formula; symmetry; system; functional; remark; result; lab value
trigonal SSe₃W₂; P3m1; neutral S on the W site (S_W) (next to 3 S and 3 Se), periodic cell with 24 atoms; rev-vdW-DF2; doubtful; "total spin moment per cell 0.500 μB; highest spin magnetic moment among all atomic sites 0.051 μB"; -
In2Al3As5; Cm; neutral As vacancy (site 1 of 5), 30-atom cell, from the pure elements; PBE; doubtful: it includes the strain energy of another functional's geometry; E_f 3.67 eV; -
Sn3Se2Te; P-3m1; (11-20) surface, 4.4 Å film; PET-OMAD-S (machine-learned potential); -; surface formation energy 0.24 J/m2; -
low cristobalite (silica); -; (100) surface plane, 5.1 Å thick; PBE+D3; -; electron affinity (EA) 2.98 eV; SiO2 (amorphous): electron affinity = 0.9 eV (298 K)
tetragonal AuSi₃Sr; I4mm; -; r²SCAN; -; average volume per atom 19.4 A^3/atom; -
orthorhombic PdPtSi₂; Pmn2₁; (100) surface plane, 3.6 Å thick; r²SCAN; doubtful: it includes the strain energy of another functional's geometry; surface formation energy 1.26 J/m2; -
tetragonal BaBr₂Na₄S₂; P4/mmm; neutral interstitial O atom (Oᵢ), periodic cell with 36 atoms; HSE06@PBE; -; "theoretical maximum bandgap in the neighbourhood of the Fermi energy 3.170 eV; theoretical E_LUMO − E_HOMO 3.170 eV"; -
orthorhombic AsNbPTa; Imm2; (010) surface plane, 6.8 Å thick; PET-OMat-S (machine-learned potential); -; surface formation energy 2.31 J/m2; -